Calculated properties

In2Sb3O10 [P-421m]; DFT (PBEsol); energy of formation: -1.50 eV/atom
(0001) NiRe₃ surface [P6₃/mmc], nonmagnetic calculation; r2SCAN meta-GGA; surface energy: 3.06 J/m2
(111) MoBa₂O₅ surface [P4mm]; r2SCAN meta-GGA; surface energy: 0.41 J/m2
BaGa12O19 [P63mc]; HSE06 hybrid DFT; calculated band gap: 4.09 eV